DFT results

We ran HSE06+D3(BJ) on interstitial O near the interface of amorphous SiO2 on monolayer MoS2 (0.1 Å into the monolayer MoS2 from interface 1, bonded to 1 S at charge 0, bonded to 1 S at charge -2) (remark: one site in one model; one charge is only metastable; a charge may be bound only by the small cell; this method missed its lab check) and found that its E(0/-1) − E_v, 1L-MoS2 is 2.22 eV, its thermodynamic (0/-1) charge-state transition level below the CB minimum of single-layer MoS2 is -0.10 eV, its defect level (0/-1) above E_V of a-SiO2 is 4.92 eV and its (0/-1) charge transition level below the CBM of amorphous SiO2 is 2.55 eV.

We ran HISS on a Mo vacancy near the interface of amorphous HfO2 on monolayer MoS2 (distance 3.1 Å from interface 2 into the MoS2 monolayer, site bonded to 6 S atoms) (remark: one site in one model; a metastable level in HSE06; the carrier is trapped on other atoms nearby; not converged with the cell's size; the same calculation in HSE06 missed its lab check) and found that its E(+1/0) − E_v, 1L-MoS2 is 1.33 eV.